DFT results

At the binary-encounter-Bethe (BEB) theory on Hartree-Fock orbitals with an ωB97M-V threshold level, gaseous RhS2 (name: rhodium disulfide) (remark: not checked against measurements; its ionization threshold is unsure; Hartree-Fock's electronic state may differ from DFT's; a ground state's spin is unsure; a species has a lower, rearranged form) shows a total electron-impact ionization cross section at 10 eV of 0.154 Å², a total electron-impact ionization cross section at 12 eV of 0.954 Å², a total electron-impact ionization cross section at 15 eV of 2.64 Å², a total electron-impact ionization cross section at 20 eV of 5.37 Å², a total electron-impact ionization cross section at 30 eV of 8.79 Å² and a total electron-impact ionization cross section at 50 eV of 11.3 Å². At the DFT (LDA) level, perovskite BaSnO3 ((001) film at +3% biaxial strain, space group Fmmm, pseudocubic axes a ≤ b, single domain at 0 K and fixed strain) (remark: not checked against measurements; its symmetry isn't settled; the gap is narrow, which makes responses unsure) shows an out-of-plane εr between E = −1 and +1 MV/cm of 18.2, an induced OOP polarization at a bias field of 1 MV/cm of 1.52 μC cm⁻² and an energy-storage density W at 1 MV/cm normal to the film of 0.75 J/cm³. According to transition-state theory on rev-vdW-DF2//r2SCAN+rVV10, the reaction Si2H6(g) → SiH3* + SiH3* (dissociative adsorption; SiH3 goes to the Ge atom and SiH3 to the Sn atom) at the two atoms of one dimer (bare Ge and bare Sn) on otherwise H-terminated Ge(001)-(2×1) (lateral cell area of 2.56 nm²) (remark: r2SCAN+rVV10 missed its lab check on barriers) has a log10 of the reaction rate per free site in s⁻¹ from the gas at 1 Torr and 300 °C of 0.7, a log10 of the reaction rate per free site in s⁻¹ from the gas at 1 Torr and 400 °C of 0.8, a log10 of the reaction rate per free site in s⁻¹ from the gas at 1 Torr and 500 °C of 0.9, a lg(k/s⁻¹), adsorbed state → TS, at 300 °C of 8.1, a lg(k/s⁻¹), adsorbed state → TS, at 400 °C of 8.7 and a lg(k/s⁻¹), adsorbed state → TS, at 500 °C of 9.1. At the a collision-limit estimate on ωB97M-V//PBE0-D3(BJ) level, the gas-phase reaction SiH3(dmae) → SiH3 + dmae (dmae: 2-dimethylaminoethoxo) (remark: not checked against measurements) shows a log10(k∞,max/s⁻¹) at 200 °C of -31.8, a log10(k∞,max/s⁻¹) at 300 °C of -22.8 and a log10(k∞,max/s⁻¹) at 400 °C of -16.5. According to HSE06-D3(BJ)//r2SCAN+rVV10, the etch step *Hf + *OH + HF(g) → *Hf-F + H2O(g) (HF turning OH into H2O; once the site has reacted with 1 HF) on clean (001) facet of m-HfO2 (A = 1.06 nm² per surface cell) (remark: not checked against measurements; a lower path may exist; the surface is metastable, as it has a lower form) has an activation barrier relative to the adsorbed state of 0.69 eV, a relative energy of the transition state, with the separated reactants as zero of -0.01 eV and an Ea,rev (from the adsorbed products) of 0.62 eV. At the transition-state theory on r2SCAN+rVV10 level, the reaction P=O + HF → P(F)-OH of one molecule with one P=O bond in P2O5-SiO2 glass with an atomic ratio Si:P of 8:1 (model composition Si32P4O74) (one site chosen for a low-lying TS, bond length 1.45 Å, attacked P neighbors: 4 O, double-bond O neighbors: 1 P) (remark: not checked against measurements; the glass is a bond-switching model; other bonds change too; the highest of 2 saddles; rough, as the saddle's unstable mode wasn't resolved; no tunnelling or back reaction) shows a log10 of the attempt frequency in s⁻¹ at 25 °C, including the zero-point energy factor of 11.8, a log10 of the rate constant in s⁻¹ from the pre-reaction complex at 400 °C of 7.6, a log₁₀ of the pseudo-first-order rate constant per bond in s⁻¹, in equilibrium with gas at 1 bar and 400 °C of 4.7, a log10 of the attempt frequency in s⁻¹ at 400 °C, including the zero-point energy factor of 12.3, a log10 of the rate constant in s⁻¹ from the pre-reaction complex at 900 °C of 9.8 and a log₁₀ of the pseudo-first-order rate constant per bond in s⁻¹, in equilibrium with gas at 1 bar and 900 °C of 4.9. According to LAK on r2SCAN geometries, an In atom (bonded to 4 O; to 6 O without the defect; 2.79 Å from the defect) at an O vacancy holding one H (charge +1; as H on metal; the missing O was bonded to 3 In and 1 Zn; nearest metals In at 2.0 Å, Zn at 2.5 Å, In at 2.6 Å, In at 2.8 Å and In at 3.0 Å) in amorphous indium zinc oxide with an atomic In:Zn ratio of 5:1 (remark: such values missed their lab check, which had only other elements; a learned potential made the glass) has a ¹¹⁵In NQCC (C_Q) of 355 MHz. At the DD-PBE0 level, interstitial H in amorphous In-Ga-Zn oxide (In:Ga:Zn = 2:1:2) (161-atom sample no. 2) (remark: a learned potential made the glass; not checked against measurements) shows a (+1/-1) transition level below the conduction band minimum (most stable site for each charge state, hydride only for charge -1) of -0.68 eV and a (+1/-1) charge transition level below the conduction band minimum, between the most stable site of each charge state of -0.48 eV. At the hybrid DFT (HSE06) level, the F(O)–v(N) center in sinoite (disilicon dinitride oxide) (charge -1, spin 1/2, about C1 symmetry, nucleus: F with 1 Si at 1.68 Å, part of the defect, 1.68 Å from the atom with the most spin) shows an atomic spin population (Voronoi partitioning) of 0.018 electrons, an atomic s spin population ρs (PAW sphere) of 0.001 electrons and a net p-electron spin within the atom's projector augmented-wave sphere of 0.006 electrons. According to hybrid DFT (HSE06), an O vacancy holding one H (charge 0; as H on metal; the missing O was bonded to 2 Ga and 1 Zn; nearest metals Zn at 1.8 Å, Ga at 1.9 Å, Ga at 2.1 Å, Zn at 3.4 Å and Ga at 3.5 Å) in amorphous gallium zinc oxide with an atomic Ga:Zn ratio of 1:1 (remark: not checked against measurements; a learned potential made the glass) has an energy relative to the average of the two neighboring charge states (positive if this form is never stable) of 0.43 eV. According to ωB97M-V//r2SCAN+rVV10, the etch step *Ga + *OH + HBr(g) → *Ga-Br + H2O(g) (HBr turning OH into H2O) on GaAs(110), with one OH on each top Ga and one H on each top As (A = 1.35 nm² per surface cell) (remark: not checked against measurements; the surface is metastable, as it has a lower form) has an overall reaction energy, separated reactants to separated products of -1.00 eV, an energy of the adsorbed products relative to the separated reactants, before desorption of -1.42 eV and a desorption energy of the gaseous reaction product of 0.41 eV. According to PBE0-D3(BJ)//ωB97X-D3(BJ), the gas-phase dissociative ionization e⁻ + Si(OH)(OtBu)2 → Si(OH)(OtBu) + OtBu⁺ (rearranged) + 2 e⁻ (remark: not checked against measurements) has a 0 K thermochemical limit for the reaction of 8.84 eV. According to r2SCAN+rVV10, the reaction WF5* → WF4* + F* (further dissociation; following WF6 → WF5* + F*; the grafted W is bonded to three Ru of the surface) on uncovered Ru(0001) surface (lateral cell area of 1.01 nm²) (remark: not checked against measurements) has an Ea of 0.22 eV, a backward reaction barrier of 0.39 eV and an overall energy barrier (largest rise from any state to a later one) of 0.22 eV. At the r2SCAN with HSE06 band edges level, Li on C's site in 4H-SiC (space group P63mc) (on the 2a site with 4 Si neighbours at a mean 1.89 Å) (remark: a further charge may be stable) shows a maximum stable charge state, q_max of 3 e and a lowest thermodynamically stable charge state of -1 e. According to HSE06 ΔSCF on r2SCAN geometries, an O atom (neighbours Ga at 1.89 Å (which has 5 O), In at 2.16 Å (6 O), In at 2.26 Å (6 O), In at 2.33 Å (6 O)) in In-Ga-Zn oxide (amorphous, 10:1:1 metal atomic ratio) (defect-free quenched configuration #3) (remark: not checked against measurements; a learned potential made the glass) has an O 1s binding energy relative to the average for oxygen in the defect-free film of 0.09 eV. At the RPBE//r2SCAN+rVV10 level, the etch step (*Ge)GeCl3 → *GeCl + GeCl2(g) (GeCl2 leaving; once the site has reacted with 2 HCl) on Cl-terminated Ge(111) with one Cl per top-layer Ge atom (A = 1.25 nm² per surface cell) (remark: not checked against measurements; includes the strain of a crowded layer) shows a surface reaction energy before product desorption of -1.42 eV. At the PBE0-D3(BJ)//ωB97X-D3(BJ) level, the gas-phase ion-pair formation e⁻ + ZnMe(SiCl3) → ZnMe⁺ + SiCl3⁻ + e⁻ (remark: not checked against measurements) shows a 0 K thermochemical limit for the reaction of 7.50 eV. At the r2SCAN+rVV10 level, the reaction ethanedithiol → S* + C2H4* + S* + H* + H* (in which further bonds part too; ethanedithiol = 1,2-ethanedithiol) on bare W(110) slab (slab cell with a surface area of 1.13 nm²) (remark: other bonds change too; the saddle covers only part of the step; the saddle may be that of another motion) shows a C–S separation at the saddle point for the bond that breaks of 1.87 Å and a lower bound on the imaginary frequency along the reaction coordinate at the transition state of 1023 cm^-1. According to harmonic transition-state theory on rev-vdW-DF2, TaCl5* + AlI3* → AlClI3* + TaCl4* on Al3Ta(110) (Al termination) (remark: this method missed its lab check on barriers; a bond is so stretched that an adsorbate may be little more than its pieces; the program warned about an electronic state; the path may rise further; a much lower path may exist; only an estimate, as no saddle converged; further bonds break past the saddle) has a log10 kb (s⁻¹ per site, unit coverages) at 300 °C of -3.3. At the r2SCAN+rVV10//rev-vdW-DF2 level, CH3CHCH2 adsorbed on Ir(211) (remark: the same calculation in rev-vdW-DF2 missed its lab check) shows an adsorption energy (negative values indicate binding) of -2.28 eV and an E_f (vs. CH4(g), H2(g)) of 0.89 eV. At the harmonic transition-state theory on rev-vdW-DF2 level, dissociation of adsorbed CH3CH2C into adsorbed CH3CHC and an adsorbed H atom on Si-terminated IrSi(011) (axes b < a < c) (remark: this method missed its lab check on barriers) shows a log10 kf(200 °C) in s⁻¹ of 4.1, a log10 kf(300 °C) in s⁻¹ of 5.7, a log10 kf(400 °C) in s⁻¹ of 6.7 and a log10 kb (s⁻¹ per site, unit coverages) at 300 °C of 4.1. According to HISS, Re(Zr) in m-zirconium dioxide (net magnetization 1 μB (q = -4), 0 μB (q = -5)) (remark: one charge is never the lowest (negative U); an unsure charge correction; the host also self-traps holes; such values missed their lab check) has a vertical optical emission energy, defect to valence band, charge -5 before capture of 4.82 eV. At the DFT (r2SCAN) level, Cl(i) in alpha-gallium(III) oxide (space group R-3c) shows a nearest-neighbour distance dNN of Cl (neighbour: O), charge +5 of 1.52 Å, a nearest-neighbour distance dNN of Cl (neighbour: O), charge +3 of 1.79 Å and a nearest-neighbour distance dNN of Cl (neighbour: Ga), charge +1 of 2.19 Å. At the r2SCAN ΔSCF level, v(Ti) in rutile titania (charge -4, atom: Ti with 6 O at 1.81 to 2.10 Å, 2.8 Å from the defect) (remark: such values missed their lab check, which had only other elements) shows a Ti 2p BE shift vs. pristine crystal of -0.48 eV, an initial-state contribution to the Ti 2p core-level shift relative to the perfect crystal of -0.59 eV and a final-state contribution to the Ti 2p core-level shift relative to the perfect crystal of 0.11 eV.